{"formula": "Sc8In2AlGa", "sg": "Imm2", "case": "(100) biaxial strain, ε = +4.5%", "xc": "DFT-r2SCAN", "cell parameter a [Å]": 4.767, "lattice parameter b [Å]": 13.01, "unit cell dimension c [Å]": 8.944, "ρ_calc [g cm⁻³]": 4.106, "mean nearest-neighbour distance [Å]": 2.950, "minimum first-shell distance around Al [Å]": 2.875}
{"formula": "Ag2CdSiSe3Te", "sg": "Cm", "case": "at 1.5 GPa", "xc": "DFT-HSE06", "theoretical E_g^dir [eV]": 1.339, "hole effective mass m_h* harmonically averaged over directions [m_0]": 0.789}
{"formula": "Zn5SeTe4", "sg": "Cm", "case": "uniaxially strained by +1% along [001]", "xc": "CHGNet 0.3.0 (machine-learned potential)", "mean atomic volume [Å³ per atom]": 28.5}
{"formula": "Fe2Pb", "sg": "P-3m1", "xc": "PET-OMat-S (machine-learned potential)", "ΔH_f [eV atom⁻¹]": 0.53}
{"formula": "2H-tantalum disulfide", "xc": "rVV10", "N(E) within ~0.2 eV of E_F [states/eV per atom]": 0.828}
{"formula": "CClAs", "sg": "I4mm", "xc": "r2SCAN+D3(BJ)", "CBM effective mass [m_0]": 1.06}
{"formula": "Ni3Au4", "sg": "I4/mmm", "case": "spins ferromagnetic", "xc": "mBEEF", "N(E) within ~0.4 eV of E_F [states/eV per atom]": 0.698, "spin polarization around the Fermi energy [%]": -59.45, "maximum site-projected spin moment [μB]": 0.726}
{"formula": "CrPtGa", "sg": "P3m1", "xc": "DFT-PBEsol", "remark": "doubtful", "mean atomic volume [Å³ per atom]": 13.8}
{"formula": "BaTa4C6", "sg": "P4/mmm", "case": "+1% uniaxial strain along [110]", "xc": "DFT-r2SCAN", "average strain perpendicular to the loading direction [%]": -0.427}
{"formula": "Mg2TaO3", "sg": "Immm", "case": "in the Mg2VO3 lattice", "xc": "DFT-r2SCAN", "remark": "doubtful: a missing or small moment may come from starting with too little spin, or none", "N(E) within ~0.4 eV of E_F [states/eV per atom]": 0.297}
{"formula": "Hf2NbTe6", "sg": "C2/m", "xc": "BEEF-vdW", "ΔH_f [eV atom⁻¹]": -0.63}
{"formula": "C12H12S4", "sg": "P2_1/c", "case": "under 0.5 GPa", "xc": "r2SCANh", "theoretical E_g [eV]": 2.18}